DFT results

## TiN [Fm-3m, no. 225], ordered alloy with Cr on 1 of 8 Ti sites, neutral Ti7CrN8 cell of symmetry Fm-3m, in tension along [100], other stresses relaxed
r2SCAN results
remark: the structure may change to another form before the highest stress; the magnetic moment jumps along the path
Cr-N bond length (most elongated bond of this type) under a tensile strain of 22.5%: 2.835 Å
Cr-N bond length (most elongated bond of this type) under a tensile strain of 25%: 2.902 Å